Relaxed structures from a DFT study of the gas-phase protolysis Co(acac)2 + HI → Co(acac)I + Hacac; Hacac: acetylacetone (enol), acac: acetylacetonate

They can include metastable forms and fragments. Learned potentials proposed many of the starting structures.

A free molecule (5 C, 1 Co, 7 H, 1 I and 2 O atoms, quartet), relaxed in ωB97X-D3(BJ):
16
pbc="F F F"
Co 1.66 0.586 -1.842
C 0.565 -2.437 0.866
H 1.553 -2.566 1.333
H -0.218 -2.515 1.631
H 0.444 -3.247 0.13
C 0.536 -1.116 0.143
O 1.434 -0.972 -0.757
C -0.431 -0.152 0.478
H -1.14 -0.402 1.267
C -0.553 1.11 -0.131
C -1.634 2.059 0.316
H -1.167 2.996 0.655
H -2.253 1.643 1.121
H -2.269 2.307 -0.548
O 0.199 1.548 -1.068
I 3.275 1.16 -3.593

The products' complex (10 C, 1 Co, 15 H, 1 I and 4 O atoms, quartet), relaxed in ωB97X-D3(BJ):
31
pbc="F F F"
Co 0.783 1.071 0.931
C -2.962 2.936 1.461
H -2.562 3.941 1.668
H -3.804 2.73 2.135
H -3.314 2.934 0.418
C -1.842 1.933 1.602
O -0.855 2.113 0.82
C -1.963 0.893 2.548
H -2.874 0.871 3.146
C -1.031 -0.138 2.764
C -1.335 -1.208 3.786
H -2.312 -1.07 4.267
H -1.303 -2.192 3.294
H -0.544 -1.2 4.552
O 0.084 -0.273 2.158
C 2.361 -1.537 -0.055
H 2.83 -2.475 -0.377
H 1.683 -1.718 0.794
H 3.135 -0.836 0.3
C 1.606 -0.869 -1.162
O 0.882 0.135 -0.893
C 1.709 -1.336 -2.508
H 2.333 -2.201 -2.727
C 1.052 -0.703 -3.543
C 1.145 -1.14 -4.969
H 1.551 -0.315 -5.574
H 0.136 -1.361 -5.349
H 1.783 -2.026 -5.08
O 0.283 0.351 -3.36
I 3.043 2.126 1.342
H 0.299 0.562 -2.387
